DFT results

Within vdW-DF-cx, La2IrAg (R-3m) is found to have an avg. Fermi velocity v_F of 4.216 10⁵ m/s.

hafnium(III) nitride (P63/mmc) was studied in r2SCAN+D3(BJ) (remark: doubtful), where its avg. Fermi velocity v_F equals 5.092 10⁵ m/s.